Relaxed structures from a DFT study of S on Zn's site at the S core of the 30° Shockley partial in ZnS (F-43m)

They can include metastable forms and reference structures, such as a clean host or a free molecule. Learned potentials proposed many of the starting structures, and made any amorphous part.

The defect in the dipole's cell (S289Zn287, charge +2), relaxed in r2SCAN:
576
Lattice="20.4859 -18.6917 0.9476 19.2474 18.6917 -1.1336 0 0 15.2456" pbc="T T T"
Zn 12.666 9.68 -0.487
Zn 25.887 9.755 -0.505
S 12.694 12.037 -0.471
S 25.891 12.073 -0.452
S 21.535 5.829 -0.37
Zn 17.074 6.563 -0.386
Zn 23.715 6.632 -0.419
S 17.088 8.906 -0.409
S 23.701 8.954 -0.43
Zn 19.287 9.695 -0.393
S 19.312 12.033 -0.367
Zn 14.913 12.793 -0.39
Zn 21.509 12.832 -0.387
Zn 21.595 3.506 -0.291
S 21.554 15.166 -0.317
Zn 17.185 15.927 -0.289
S 24.029 -0.399 -0.076
Zn 19.694 0.391 -0.074
Zn 26.158 0.445 -0.105
S 17.549 -0.437 -0.032
S 22.017 -3.506 0.104
Zn 17.626 -2.765 0.139
Zn 24.209 -2.737 0.114
S 13.557 0.108 0.064
S 28.754 -3.431 0.214
Zn 15.492 -5.974 0.317
Zn 28.738 -5.815 0.293
S 15.482 -3.662 0.271
S 13.281 -6.7 0.449
S 11.069 -9.723 0.507
Zn 30.997 -2.775 0.542
Zn 8.844 -5.862 0.603
S 35.449 -3.551 0.634
S 8.846 -3.54 0.707
Zn 11.045 -2.802 0.683
Zn 4.501 -2.714 0.773
S 31.186 -0.398 0.821
S 37.785 -0.422 0.773
Zn 35.615 0.374 0.818
S 4.594 -0.378 0.871
Zn 2.417 0.408 0.922
Zn 8.894 0.398 0.958
S 35.745 2.703 1.003
S 9.247 2.705 1.123
Zn 4.805 3.534 1.069
Zn 31.466 3.597 1.129
Zn 11.531 3.387 1.22
S 31.438 5.893 1.208
Zn 7.1 6.626 1.192
Zn 29.26 0.63 1.323
S 11.53 5.766 1.343
S 29.249 2.875 1.357
Zn 13.744 6.536 1.435
Zn 27.005 6.676 1.37
S 13.767 8.893 1.427
S 26.994 8.982 1.392
S 16.066 2.664 1.521
S 18.214 5.8 1.527
S 24.836 5.855 1.484
Zn 20.407 6.592 1.534
S 20.397 8.923 1.512
Zn 15.975 9.671 1.491
Zn 22.588 9.721 1.481
S 16.007 12.018 1.516
S 22.597 12.049 1.514
Zn 18.215 12.805 1.542
Zn 24.787 12.843 1.46
S 10.968 -0.544 1.551
S 22.722 2.716 1.625
Zn 18.26 3.469 1.592
Zn 24.874 3.541 1.556
S 18.268 15.146 1.612
Zn 20.474 15.953 1.599
S 27.325 -0.377 1.829
Zn 16.473 0.395 1.834
Zn 22.921 0.398 1.822
S 14.385 -0.672 1.936
S 20.764 -0.409 1.855
S 23.075 -15.95 2.028
S 25.361 -3.48 2.038
Zn 20.903 -2.74 2.007
Zn 18.706 -15.189 2.074
S 25.364 -12.821 2.096
Zn 20.966 -12.062 2.107
S 20.987 -9.726 2.139
Zn 23.19 -8.944 2.121
S 23.189 -6.601 2.098
Zn 18.769 -5.866 2.134
Zn 25.391 -5.833 2.118
S 18.721 -3.533 2.059
Zn 27.57 -2.743 2.083
S 18.762 -12.859 2.152
Zn 14.406 -12.058 2.25
S 27.614 -9.714 2.162
Zn 16.597 -8.996 2.219
Zn 29.832 -8.964 2.244
S 16.584 -6.676 2.238
S 29.849 -6.597 2.214
Zn 14.37 -3.006 2.181
S 14.387 -9.745 2.316
Zn 9.952 -8.974 2.428
Zn 12.17 -6.031 2.379
Zn 32.078 -5.883 2.378
S 12.199 -3.729 2.441
S 32.118 -3.52 2.45
S 9.94 -6.661 2.491
Zn 34.36 -2.777 2.543
Zn 7.738 -2.741 2.607
S 5.554 -3.524 2.674
S 34.492 -0.429 2.713
Zn 38.889 0.38 2.69
S 1.338 -0.399 2.834
S 7.707 -0.407 2.773
Zn 32.362 0.425 2.75
Zn 5.581 0.451 2.815
Zn 34.696 3.513 2.921
S 32.48 2.735 3.019
S 5.897 2.763 2.983
Zn 8.148 3.506 3.015
S 8.196 5.843 3.108
Zn 30.34 6.67 3.131
S 12.743 2.622 3.239
Zn 10.43 6.571 3.223
S 10.446 8.932 3.214
Zn 28.111 3.64 3.276
S 28.131 5.928 3.266
Zn 12.664 9.678 3.323
Zn 25.887 9.748 3.309
S 12.693 12.034 3.341
Zn 14.951 3.442 3.413
S 14.886 5.779 3.363
S 21.535 5.826 3.442
Zn 17.089 6.565 3.425
Zn 23.715 6.629 3.394
S 17.088 8.905 3.402
S 23.701 8.951 3.382
Zn 19.288 9.696 3.419
S 19.311 12.032 3.445
S 25.885 12.067 3.355
Zn 14.912 12.792 3.422
Zn 21.508 12.831 3.429
S 19.415 2.703 3.521
S 25.998 2.751 3.469
Zn 21.594 3.501 3.519
S 21.552 15.165 3.499
Zn 17.185 15.927 3.525
S 10.967 -0.627 3.662
S 24.035 -0.398 3.745
Zn 13.112 0.383 3.681
Zn 19.642 0.387 3.739
Zn 26.162 0.448 3.711
S 17.474 -0.427 3.786
Zn 21.984 -15.17 3.937
S 22.023 -3.507 3.925
Zn 24.213 -2.735 3.93
S 19.778 -15.977 3.973
S 22.056 -12.835 4.009
Zn 24.264 -12.048 4.002
S 24.298 -9.705 4.028
S 19.877 -6.626 4.041
S 26.524 -6.576 4.032
Zn 22.072 -5.845 4.003
S 28.754 -3.43 4.025
Zn 17.62 -2.755 3.959
S 15.474 -12.858 4.145
Zn 17.683 -12.081 4.071
S 17.692 -9.755 4.121
Zn 19.888 -8.961 4.052
Zn 26.508 -8.932 4.057
Zn 28.737 -5.813 4.1
S 15.455 -3.594 4.12
Zn 13.287 -8.984 4.244
Zn 15.474 -5.921 4.151
S 11.072 -9.713 4.325
S 13.271 -6.667 4.31
Zn 11.044 -2.938 4.284
Zn 8.836 -5.882 4.409
S 35.449 -3.552 4.446
Zn 30.997 -2.774 4.353
S 8.831 -3.557 4.481
Zn 4.499 -2.718 4.598
S 31.186 -0.397 4.634
S 37.786 -0.423 4.59
Zn 8.906 0.42 4.573
Zn 35.615 0.374 4.632
S 4.582 -0.383 4.733
Zn 2.408 0.409 4.764
S 35.745 2.704 4.817
S 9.307 2.689 4.913
Zn 4.797 3.537 4.89
Zn 31.467 3.603 4.942
S 31.44 5.899 5.022
Zn 7.087 6.639 4.999
Zn 29.262 0.634 5.137
Zn 11.583 3.392 5.116
S 11.546 5.755 5.137
S 29.25 2.879 5.17
Zn 27.011 6.692 5.183
S 13.769 8.896 5.238
S 27.009 9.001 5.204
S 18.224 5.81 5.341
S 24.842 5.862 5.297
Zn 13.758 6.544 5.258
Zn 20.417 6.601 5.346
S 20.405 8.932 5.324
Zn 15.979 9.674 5.305
Zn 22.597 9.732 5.294
S 16.009 12.02 5.328
S 22.614 12.061 5.326
Zn 24.806 12.862 5.275
S 16.095 2.691 5.363
S 22.721 2.72 5.438
Zn 18.292 3.479 5.417
Zn 24.874 3.547 5.368
Zn 18.217 12.806 5.355
S 18.27 15.146 5.426
Zn 20.477 15.95 5.417
S 14.135 -0.442 5.621
S 27.329 -0.374 5.644
Zn 16.324 0.382 5.647
Zn 22.905 0.4 5.63
S 20.742 -0.406 5.657
S 23.071 -15.95 5.84
Zn 20.896 -2.736 5.821
Zn 18.706 -15.19 5.889
S 25.358 -12.819 5.908
Zn 20.967 -12.063 5.922
Zn 23.192 -8.943 5.934
S 23.193 -6.601 5.913
Zn 18.768 -5.855 5.947
Zn 25.394 -5.832 5.931
S 18.713 -3.523 5.875
S 25.364 -3.479 5.852
Zn 27.572 -2.74 5.895
S 18.764 -12.86 5.968
S 20.991 -9.727 5.954
S 27.611 -9.705 5.967
Zn 16.597 -8.975 6.034
Zn 29.827 -8.952 6.046
S 29.849 -6.589 6.021
Zn 14.288 -2.768 5.968
Zn 14.408 -12.051 6.065
S 14.393 -9.737 6.136
S 16.58 -6.652 6.052
Zn 9.966 -8.932 6.242
Zn 32.079 -5.88 6.189
Zn 12.146 -5.832 6.204
S 12.095 -3.486 6.249
S 9.953 -6.613 6.305
S 32.119 -3.518 6.261
Zn 34.361 -2.776 6.355
Zn 7.804 -2.721 6.425
S 5.603 -3.5 6.481
S 7.953 -0.385 6.526
S 34.492 -0.428 6.526
Zn 38.887 0.38 6.509
Zn 5.752 0.414 6.604
Zn 32.363 0.428 6.562
S 1.333 -0.403 6.662
Zn 34.697 3.518 6.734
S 5.924 2.748 6.775
S 32.482 2.739 6.831
Zn 8.154 3.512 6.804
S 8.199 5.855 6.895
Zn 30.343 6.686 6.941
Zn 10.424 6.596 7.009
S 10.446 8.951 7.011
S 12.733 2.681 7.083
Zn 28.111 3.648 7.087
S 28.135 5.936 7.077
Zn 12.668 9.684 7.137
Zn 25.897 9.769 7.12
Zn 14.941 3.468 7.24
S 14.893 5.803 7.183
Zn 17.099 6.577 7.24
Zn 23.72 6.639 7.206
S 17.095 8.916 7.214
S 23.711 8.962 7.194
Zn 19.296 9.704 7.231
S 12.695 12.039 7.152
S 25.906 12.088 7.169
Zn 14.915 12.794 7.235
Zn 21.52 12.839 7.24
S 19.421 2.708 7.343
S 25.998 2.755 7.28
Zn 21.599 3.506 7.336
S 21.54 5.832 7.256
S 19.321 12.04 7.256
S 21.576 15.173 7.308
Zn 17.188 15.927 7.339
S 24.028 -0.397 7.549
Zn 13.066 0.387 7.504
Zn 19.603 0.385 7.532
Zn 26.156 0.45 7.52
S 17.427 -0.408 7.565
S 22.019 -3.505 7.735
Zn 24.21 -2.734 7.741
S 19.781 -15.978 7.786
Zn 21.986 -15.172 7.753
S 22.059 -12.837 7.822
Zn 24.265 -12.046 7.817
S 24.302 -9.704 7.84
S 26.527 -6.575 7.844
Zn 22.072 -5.844 7.815
S 28.756 -3.427 7.836
Zn 17.573 -2.734 7.758
Zn 17.684 -12.073 7.883
S 17.692 -9.746 7.931
Zn 19.891 -8.957 7.864
Zn 26.509 -8.929 7.869
S 19.877 -6.623 7.851
Zn 15.453 -5.851 7.94
Zn 28.738 -5.809 7.91
S 15.393 -3.525 7.875
S 15.476 -12.852 7.958
Zn 13.281 -8.935 8.039
S 11.075 -9.696 8.135
S 13.254 -6.613 8.09
Zn 8.858 -5.832 8.23
Zn 30.998 -2.771 8.163
Zn 11.045 -2.699 8.244
S 35.451 -3.55 8.258
S 8.868 -3.51 8.315
Zn 4.529 -2.708 8.406
S 31.184 -0.395 8.443
S 37.786 -0.423 8.406
Zn 35.616 0.374 8.444
S 4.656 -0.373 8.511
S 11.111 -0.4 8.452
Zn 8.992 0.46 8.476
Zn 2.465 0.403 8.557
S 35.749 2.703 8.626
S 9.255 2.772 8.723
Zn 4.817 3.527 8.688
Zn 31.467 3.609 8.751
S 31.441 5.906 8.83
Zn 7.097 6.635 8.805
Zn 29.259 0.638 8.944
Zn 11.513 3.5 8.905
S 11.528 5.84 8.931
S 29.25 2.883 8.979
Zn 27.011 6.694 8.994
S 27.007 9.002 9.016
S 24.842 5.864 9.109
Zn 13.758 6.556 9.082
S 13.774 8.908 9.052
S 20.407 8.936 9.136
Zn 15.983 9.68 9.119
Zn 22.6 9.736 9.105
S 16.015 12.025 9.14
S 22.619 12.065 9.138
Zn 24.813 12.87 9.087
S 16.095 2.704 9.175
Zn 18.288 3.489 9.235
Zn 24.874 3.548 9.18
S 18.224 5.817 9.156
Zn 20.417 6.605 9.159
Zn 18.223 12.811 9.166
S 18.281 15.15 9.236
Zn 20.491 15.955 9.224
S 22.721 2.72 9.252
S 20.729 -0.404 9.448
Zn 22.894 0.398 9.433
S 14.206 -0.418 9.485
S 27.328 -0.374 9.451
Zn 16.343 0.4 9.476
S 23.087 -15.953 9.645
Zn 20.878 -2.734 9.623
Zn 18.71 -15.191 9.7
S 25.368 -12.825 9.713
Zn 20.971 -12.064 9.735
Zn 23.197 -8.944 9.748
S 23.196 -6.602 9.723
Zn 18.756 -5.847 9.749
Zn 25.397 -5.833 9.743
S 18.689 -3.515 9.667
S 25.366 -3.48 9.662
Zn 27.573 -2.741 9.707
S 18.769 -12.862 9.776
S 20.995 -9.729 9.763
S 27.614 -9.706 9.776
Zn 16.588 -8.953 9.833
S 16.561 -6.626 9.836
S 29.849 -6.582 9.83
Zn 14.28 -2.72 9.783
Zn 14.405 -12.03 9.87
S 14.382 -9.713 9.933
Zn 29.827 -8.945 9.853
Zn 12.156 -5.854 10.024
Zn 32.08 -5.876 10
Zn 9.963 -8.928 10.054
S 9.955 -6.614 10.119
S 12.134 -3.546 10.099
S 32.119 -3.515 10.071
Zn 34.361 -2.775 10.166
Zn 7.808 -2.687 10.245
S 5.609 -3.495 10.298
S 34.489 -0.427 10.336
Zn 38.91 0.379 10.313
S 7.922 -0.361 10.382
Zn 5.75 0.424 10.437
Zn 32.36 0.428 10.371
S 1.363 -0.398 10.458
Zn 12.232 0.346 10.534
Zn 34.697 3.516 10.539
S 32.48 2.738 10.638
S 5.908 2.758 10.594
Zn 8.135 3.527 10.639
S 8.193 5.871 10.716
S 12.606 2.68 10.8
Zn 10.413 6.628 10.827
Zn 30.342 6.683 10.751
S 10.442 8.978 10.824
Zn 28.112 3.646 10.897
S 28.134 5.934 10.888
Zn 12.668 9.693 10.949
Zn 25.894 9.768 10.932
Zn 14.852 3.379 11.031
S 14.866 5.748 10.995
Zn 23.719 6.638 11.017
S 17.087 8.898 11.026
S 23.708 8.96 11.006
Zn 19.286 9.694 11.042
S 12.696 12.047 10.963
S 25.904 12.086 10.982
Zn 14.917 12.798 11.045
Zn 21.517 12.836 11.05
S 25.999 2.753 11.09
Zn 21.596 3.506 11.149
S 21.539 5.831 11.067
Zn 17.066 6.551 11.052
S 19.318 12.033 11.068
S 21.575 15.171 11.121
Zn 17.189 15.93 11.145
S 19.418 2.707 11.158
Zn 19.631 0.386 11.345
Zn 26.155 0.449 11.326
S 17.464 -0.419 11.378
S 24.028 -0.398 11.351
S 22.015 -3.505 11.534
Zn 24.207 -2.736 11.547
S 19.79 -15.978 11.596
Zn 21.999 -15.176 11.56
S 22.066 -12.84 11.632
Zn 24.276 -12.054 11.627
S 19.874 -6.623 11.648
Zn 22.07 -5.844 11.62
S 28.756 -3.431 11.649
Zn 17.579 -2.747 11.575
Zn 17.684 -12.075 11.685
S 17.692 -9.749 11.721
S 24.306 -9.71 11.652
Zn 19.89 -8.957 11.668
Zn 26.516 -8.936 11.683
S 26.528 -6.579 11.657
Zn 15.45 -5.858 11.745
Zn 28.74 -5.815 11.726
S 15.393 -3.529 11.694
S 15.476 -12.854 11.756
S 11.075 -9.7 11.945
Zn 13.281 -8.941 11.855
S 13.255 -6.622 11.921
Zn 8.855 -5.83 12.038
Zn 30.997 -2.773 11.976
Zn 11.053 -2.673 12.017
S 8.873 -3.516 12.127
S 35.452 -3.547 12.068
Zn 4.529 -2.71 12.217
S 37.787 -0.42 12.204
Zn 35.616 0.376 12.25
S 4.652 -0.376 12.336
S 31.185 -0.397 12.254
Zn 9.116 0.39 12.296
S 11.219 -0.445 12.374
Zn 2.464 0.403 12.374
S 35.748 2.706 12.434
S 9.236 2.737 12.531
Zn 4.816 3.526 12.511
Zn 31.465 3.599 12.561
S 31.439 5.894 12.638
Zn 7.104 6.632 12.632
Zn 11.478 3.476 12.699
S 11.514 5.844 12.725
Zn 29.257 0.63 12.754
S 29.248 2.875 12.789
Zn 27.009 6.688 12.804
S 27.004 8.996 12.827
S 24.841 5.861 12.919
Zn 13.742 6.546 12.884
S 13.771 8.904 12.859
S 20.401 8.929 12.946
Zn 15.978 9.675 12.927
Zn 22.593 9.731 12.915
S 16.011 12.021 12.95
S 22.613 12.061 12.949
Zn 24.807 12.866 12.896
S 16.058 2.667 12.984
Zn 18.251 3.474 13.039
Zn 24.876 3.546 12.991
S 18.213 5.804 12.964
Zn 20.406 6.597 12.967
Zn 18.218 12.807 12.975
S 18.271 15.147 13.044
Zn 20.477 15.951 13.029
S 22.725 2.719 13.062
Zn 22.914 0.398 13.243
S 20.755 -0.407 13.26
S 27.323 -0.378 13.26
Zn 16.459 0.395 13.301
Zn 20.893 -2.737 13.431
S 23.085 -15.953 13.463
Zn 18.71 -15.188 13.506
S 25.37 -12.826 13.533
Zn 20.97 -12.063 13.54
S 23.19 -6.602 13.531
S 18.71 -3.531 13.471
S 25.361 -3.482 13.47
Zn 27.57 -2.744 13.517
S 18.765 -12.858 13.583
S 20.99 -9.727 13.571
S 27.616 -9.708 13.597
Zn 16.598 -8.984 13.633
Zn 23.194 -8.945 13.555
S 16.579 -6.663 13.625
S 29.85 -6.589 13.649
Zn 18.765 -5.862 13.555
Zn 25.393 -5.835 13.553
S 14.41 -0.614 13.611
Zn 14.407 -12.059 13.674
S 14.393 -9.748 13.73
Zn 29.832 -8.956 13.682
Zn 14.293 -2.925 13.666
Zn 32.08 -5.878 13.813
Zn 9.961 -8.941 13.864
S 9.946 -6.627 13.932
Zn 12.141 -5.857 13.851
S 32.119 -3.516 13.884
S 12.093 -3.539 13.956
Zn 34.361 -2.775 13.976
Zn 7.813 -2.707 14.047
S 5.608 -3.498 14.114
S 34.493 -0.427 14.145
Zn 38.889 0.383 14.119
S 7.959 -0.377 14.218
Zn 32.361 0.425 14.183
S 1.335 -0.401 14.256
Zn 5.767 0.413 14.251
S 5.914 2.748 14.416
Zn 8.15 3.501 14.445
Zn 34.696 3.513 14.352
S 32.48 2.735 14.451
S 8.204 5.846 14.54
S 12.594 2.765 14.567
Zn 30.338 6.662 14.561
S 10.447 8.938 14.649
Zn 28.111 3.636 14.708
S 28.129 5.923 14.698
Zn 10.438 6.571 14.657
Zn 14.789 3.41 14.814
S 14.881 5.779 14.797
S 25.998 2.749 14.902
S 19.42 2.703 14.957
S 19.782 -15.975 15.406
Zn 21.989 -15.171 15.37
S 22.059 -12.836 15.442
Zn 24.269 -12.049 15.436
Zn 22.068 -5.845 15.433
Zn 17.682 -12.078 15.498
S 17.687 -9.751 15.54
S 24.301 -9.706 15.463
Zn 19.886 -8.96 15.481
Zn 26.512 -8.935 15.496
S 19.871 -6.626 15.465
S 26.525 -6.578 15.469
S 15.474 -12.857 15.574
Zn 13.288 -9.01 15.65
